Computed values

crystal; symmetry; functional; result
Fe13Co3; Amm2; r²SCAN+SOC; "MAE density 0.019 MJ/m³; E_MCA 0.0014 meV per magnetic atom"
V3Cr2Co; P4/mmm; r²SCAN+SOC; "MAE density -0.15 MJ/m³; E_MCA -0.011 meV per magnetic atom"
Zr4Fe5Al; P4/mmm; r²SCAN+SOC; "MAE density 0.13 MJ/m³; E_MCA 0.026 meV per magnetic atom"
KFeS2; C2/c; r²SCAN+SOC; MAE density 0.050 MJ/m³
WNi3Rh2; Cmmm; r²SCAN+SOC; "MAE density 0.014 MJ/m³; E_MCA 0.0066 meV per magnetic atom; spin magnetisation 0.06 T"
ZrMnRu2; P4/mmm; r²SCAN+SOC; "MAE density -0.047 MJ/m³; E_MCA -0.018 meV per magnetic atom"
WCrMn; Imma; r²SCAN+SOC; "MAE density 7.46 MJ/m³; E_MCA 1.2 meV per magnetic atom"
FePd3Pt4; C2/m; r²SCAN+SOC; "MAE density 2.47 MJ/m³; E_MCA 1.8 meV per magnetic atom; μ₀H_a 11 T; κ (magnetic hardness) 3.01; BH_max limit 68 kJ/m³"